First-principles data

Au2Pd7Sr3 (R-3m); r²SCAN; absorption of a small sphere in water (400 to 700 nm): 19 μm²/μm³; absorption of a small sphere in water (700 to 1350 nm): 4.2 μm²/μm³
AlAu4Cu2 (I4/mmm); r²SCAN; absorption of a small sphere in water (400 to 700 nm): 25 μm²/μm³; absorption of a small sphere in water (700 to 1350 nm): 2.7 μm²/μm³